α-aluminum(III) oxide, fluorine–chlorine complex (F_O–Cl_O), charge +1, spin 1/2, about C1 symmetry, nucleus: Cl with 4 Al at 2.17 to 2.30 Å, part of the defect, 3.86 Å from the atom with the most spin by DFT-HSE06 (remark: this charge is never the stable one; the isotropic part lacks core polarization; in a test radical the isotropic part was over 25% off the all-electron value) → Fermi contact term for ³⁵Cl 38.4 MHz, anisotropic HFCC b for ³⁵Cl (A∥ = a_iso + 2b) 1.31 MHz